adsorbed SiH4 on tetragonal MoSi2(112) (Si termination, 5.6 I/nm² preadsorbed), 1.24 nm² of surface per periodic cell by rev-vdW-DF2 (remark: the surface itself rearranges; the search may have missed a lower arrangement of the layer) => silicon–hydrogen bond length in the adsorbate 1.49 angstrom
SiH3Cl adsorbed on Si-terminated IrSi(011) (axes b < a < c) precovered with 4.4 PF3 per nm², 1.57 nm² of surface per periodic cell by rev-vdW-DF2 => silicon–hydrogen bond length in the adsorbate 1.49 angstrom, silicon–chlorine bond length in the adsorbate 2.07 angstrom